{"formula": "yttrium trichloride", "sg": "C2/m", "xc": "SCAN", "E_f [eV atom⁻¹]": -2.6, "experiment": "formation enthalpy -975 kJ/mol"}
{"formula": "B3Ca5FO9", "sg": "Cm", "xc": "revTPSS", "E_f [eV atom⁻¹]": -3.0}
{"formula": "B27-titanium monoboride", "xc": "r2SCAN+D4", "E_f [eV atom⁻¹]": -0.9, "experiment": "formation enthalpy -160.25 kJ/mol (298 K)"}
{"formula": "perovskite rubidium cobalt trifluoride", "xc": "r2SCAN+U", "E_f [eV atom⁻¹]": -2.7}